Computed values

surface-hydroxylated m-HfO2(-111) (2.3 OH_t and 2.3 OH_br per nm²), surface Hf atom (bonded to 6 O, and to Br of the adsorbate; 1.8 Å below the adsorbate-free surface's top heavy atom; one of 3 alike) beside reacted HfBr4 (split into Br3Hf (on Hf and O) and Br (on Hf)), surface concentration Γ = 0.76 nm⁻² by PBEsol ΔSCF on r²SCAN+rVV10 geometries (remark: its lab check passed, but had no case like this; other products may be lower; less sure for a transition metal in a compound) -> core-level Hf 4f7/2 binding-energy shift (relative to the substrate's own line) 0.12 eV